ruarsite (RuAsS) (P2<sub>1</sub>/c, No. 14) by an independent-particle absorption spectrum (r2SCAN, shifted to HSE06's gap) → calculated offset of the absorption edge above E<sub>g</sub> 0.45 eV, birefringence at 589 nm 0.970, refractive index at a wavelength of 589 nm 4.96
pyrochlore lanthanum dititanate by DFT (r2SCAN) → shear elastic modulus 94 GPa, E 243 GPa
Sr<sub>2</sub>PdGa<sub>3</sub> (P-6m2, No. 187) by phonons alone in r2SCAN, at 300 K → electronic mean free path ℓ at T = 300 K 4.63 nm, resistivity due to phonon scattering at 300 K, calculated with the r2SCAN functional and any correction for spin-orbit interaction 31.06 μΩ·cm
orthorhombic SrSmAl3O7 (Cmm2, #35) by fully quasi-harmonic phonons in HSE06 (with r2SCAN's k-mesh correction) → HSE06 fully quasi-harmonic mean linear CTE at 300 K 7.2 ppm/°C